First-principles data

Crystal  System  Method  Remark  d_TS(Ti–O) of the bond formed in the reaction [angstrom]  d_TS(Cl–Ti) of the bond formed in the reaction [angstrom]  Ti–Cl separation at the saddle point for the bond that breaks [angstrom]  Lower limit of the transition-state imaginary frequency [1/cm]
a-TiO2 (4.1 OH/nm²)  reaction TiCl4 → TiCl3* + Cl*, 1.46 nm² supercell  r2SCAN+rVV10  one patch of a glass that a learned potential made  1.92  2.29  3.08  56